Calculated properties

| Compound | Symmetry | Method | Result |
|---|---|---|---|
| ZrTi₂Se₆ | C2/m, monoclinic | r2SCAN+rVV10 | principal EFG component V_zz at the Zr site -3.29 ×10²¹ V/m²; asymmetry parameter of the electric field gradient at Zr 0.35; magnitude of e²qQ/h at the Zr site 14.0 MHz; highest ν_NQR(Zr) 4.11 MHz; principal EFG component V_zz at the Ti site -1.95 ×10²¹ V/m²; asymmetry parameter of the electric field gradient at Ti 0.11 |
| Sc₃Ir₂Sn₃ | P6̄2m, hexagonal | DFT (r2SCAN) | principal EFG component V_zz at the Sc site 4.97 ×10²¹ V/m²; asymmetry parameter of the electric field gradient at Sc 0.50; magnitude of e²qQ/h at the Sc site 26.4 MHz; highest ν_NQR(Sc) 5.52 MHz; principal EFG component V_zz at the Sn site -13.5 ×10²¹ V/m²; asymmetry parameter of the electric field gradient at Sn 0.15 |
| Pd₈GaSn₂ | Immm, orthorhombic | DFT (r2SCAN) | principal EFG component V_zz at the Ga site -1.20 ×10²¹ V/m²; asymmetry parameter of the electric field gradient at Ga 0.33; magnitude of e²qQ/h at the Ga site 4.96 MHz; highest ν_NQR(Ga) 2.52 MHz; principal EFG component V_zz at the Sn site -3.99 ×10²¹ V/m²; asymmetry parameter of the electric field gradient at Sn 0.20 |
| CaLa₃In₄ | P4/mmm, tetragonal | DFT (r2SCAN) | principal EFG component V_zz at the Ca site 0.04 ×10²¹ V/m²; asymmetry parameter of the electric field gradient at Ca 0.00; magnitude of e²qQ/h at the Ca site 0.040 MHz; highest ν_NQR(Ca) 0.009 MHz |
| CrPoBr | P3m1, trigonal | r2SCAN+rVV10 | principal EFG component V_zz at the Cr site 0.33 ×10²¹ V/m²; asymmetry parameter of the electric field gradient at Cr 0.00; magnitude of e²qQ/h at the Cr site 1.20 MHz; highest ν_NQR(Cr) 0.600 MHz; principal EFG component V_zz at the Po site -27.7 ×10²¹ V/m²; asymmetry parameter of the electric field gradient at Po 0.00 |
| rhombohedral YOCl | - | r2SCAN+rVV10 | principal EFG component V_zz at the Cl site 0.71 ×10²¹ V/m²; asymmetry parameter of the electric field gradient at Cl 0.00; magnitude of e²qQ/h at the Cl site 1.40 MHz; highest ν_NQR(Cl) 0.700 MHz |
| Rb₄K₂In₂O₅ | C2/m, monoclinic | DFT (r2SCAN) | principal EFG component V_zz at the K site 2.30 ×10²¹ V/m²; asymmetry parameter of the electric field gradient at K 0.62; magnitude of e²qQ/h at the K site 3.36 MHz; highest ν_NQR(K) 1.78 MHz; principal EFG component V_zz at the In site 10.8 ×10²¹ V/m²; asymmetry parameter of the electric field gradient at In 0.42 |
| TlMnSbSe₃ | P2₁/m, monoclinic | r2SCAN+rVV10 | principal EFG component V_zz at the Sb site -8.74 ×10²¹ V/m²; asymmetry parameter of the electric field gradient at Sb 0.02; magnitude of e²qQ/h at the Sb site 115 MHz; highest ν_NQR(Sb) 34.4 MHz |
| CuHgSeBr | Pmma, orthorhombic | r2SCAN+rVV10 | principal EFG component V_zz at the Cu site 2.49 ×10²¹ V/m²; asymmetry parameter of the electric field gradient at Cu 0.23; magnitude of e²qQ/h at the Cu site 13.2 MHz; highest ν_NQR(Cu) 6.67 MHz; principal EFG component V_zz at the Se site -22.4 ×10²¹ V/m²; asymmetry parameter of the electric field gradient at Se 0.19 |
| Sc₃Hf₃TaN₈ | R3̄m, rhombohedral | DFT (r2SCAN) | principal EFG component V_zz at the Sc site 0.56 ×10²¹ V/m²; asymmetry parameter of the electric field gradient at Sc 0.13; magnitude of e²qQ/h at the Sc site 2.95 MHz; highest ν_NQR(Sc) 0.632 MHz; principal EFG component V_zz at the Hf site -4.21 ×10²¹ V/m²; asymmetry parameter of the electric field gradient at Hf 0.77 |
| C₅H₆MnN₈ | Fdd2, orthorhombic | r2SCAN+rVV10 | principal EFG component V_zz at the Mn site -1.04 ×10²¹ V/m²; asymmetry parameter of the electric field gradient at Mn 0.90; magnitude of e²qQ/h at the Mn site 8.30 MHz; highest ν_NQR(Mn) 2.23 MHz |
| LaRhSb | Pnma | DFT (r2SCAN) | principal EFG component V_zz at the La site 3.02 ×10²¹ V/m²; asymmetry parameter of the electric field gradient at La 0.03; magnitude of e²qQ/h at the La site 15.0 MHz; highest ν_NQR(La) 3.22 MHz; principal EFG component V_zz at the Rh site 4.46 ×10²¹ V/m²; asymmetry parameter of the electric field gradient at Rh 0.71 |